According to r2SCAN+U, Co2 Cs5 O7 (P2₁) has a formation energy of -1.32 eV/atom.
At the G0W0@r2SCAN, before the exciton level, Cl7 Cs3 Sr2 (I4/mmm) shows a computed band gap by G0W0, before the exciton of 8.15 eV.
According to DFT-HSE06, AgYTe2 (P3m1) has a formation energy of -1.12 eV/atom.
At the r2SCAN+U level, Mn3VO6 (P1) shows a formation energy of -2.15 eV/atom.